* trigonal MoNbS2Se2 in P3m1, no. 156: DFT-LDA ΔHf -1.0 eV atom⁻¹
* orthorhombic Hf2O9Pb3Zr in Cmm2, no. 35: MACE-MPA-0 (machine-learned potential) ΔHf -2.7 eV atom⁻¹
* monoclinic CdO6Sn5 in Pm, no. 6: MACE-MPA-0 (machine-learned potential) (remark: doubtful: it includes the strain energy of another functional's geometry) ΔHf -1.3 eV atom⁻¹
* MgSnP2 in R3m: SevenNet-0 (machine-learned potential) ΔHf -0.3 eV atom⁻¹
* trigonal As2Ga3Sb in P3m1, no. 156: PET-OMat-S (machine-learned potential) ΔHf -0.2 eV atom⁻¹
* tetragonal S5Ta2 in I4/mmm, no. 139: GGA-PBEsol ΔHf -0.5 eV atom⁻¹
* tetragonal BGaP2 in P-4m2, no. 115: GGA-PBEsol ΔHf -0.2 eV atom⁻¹
* monoclinic Ge2O8SiZr in C2, no. 5: GGA-PBEsol ΔHf -2.3 eV atom⁻¹
* La3Co5HfO14 in P1: PBE+U ΔHf -2.5 eV atom⁻¹
* Ga2Ni2Sn in P4/mbm: GGA-PBE ΔHf -0.1 eV atom⁻¹
* orthorhombic IrPdSi2 in Pmm2, no. 25: PET-OMat-S (machine-learned potential) ΔHf -0.5 eV atom⁻¹
* monoclinic CdMn5Te6 in C2/m, no. 12: LAK (remark: doubtful: it includes the strain energy of another functional's geometry) ΔHf -0.3 eV atom⁻¹
* CsLiClI in R3m: DFT-LDA ΔHf -1.8 eV atom⁻¹
* BiSbTe3, two-dimensional (2D) nanosheet: r2SCAN meta-GGA ΔHf -0.2 eV atom⁻¹
* As4P3Cl3 in Pc: PBE+D3(BJ) ΔHf -0.1 eV atom⁻¹
* TaNb3O8 in P2/m: SevenNet-l3i5 (machine-learned potential) (remark: doubtful: it includes the strain energy of another functional's geometry) ΔHf -2.2 eV atom⁻¹